Task: estimate the RPBE ΔSCF on r2SCAN+rVV10 geometries result for a C atom (bonded to H and 2 C, and to 2 Mo of the surface) of intact adsorbed PhSH on bare Mo(110) surface (θ = 0.89 nm⁻²) (remark: not checked against measurements; at best metastable, as a reacted form is lower).
Answer: core-level C 1s binding-energy shift (relative to C bonded to H and 2 C in gaseous PhSH, 1.39 and 1.40 Å from its heavy neighbours, after adding the adsorbate-free surface's work function) -1.06 eV

Q: What does B2GP-PLYP-D3(BJ)//ωB97X-D3(BJ) give for the gas-phase dissociative electron attachment e⁻ + As(OH)2 → As(OH)⁻ + OH (remark: not checked against measurements)?
A: The E_th (thermochemical, 0 K) is 2.78 eV.